Formula  Symmetry  Functional  Result
Be$_2$UBa$_2$As$_4$  C2/m  r2SCAN  minimum beryllium–arsenic bond distance d$_{min}$ 2.32 angstrom; minimum uranium–arsenic bond distance d$_{min}$ 2.86 angstrom; minimum barium–arsenic bond distance d$_{min}$ 3.28 angstrom
Cr$_2$Mo$_2$V$_3$  C2/m  r2SCAN  Cr–Cr nearest-neighbor distance 2.52 angstrom; V–V nearest-neighbor distance 2.55 angstrom; Mo–Mo nearest-neighbor distance 2.62 angstrom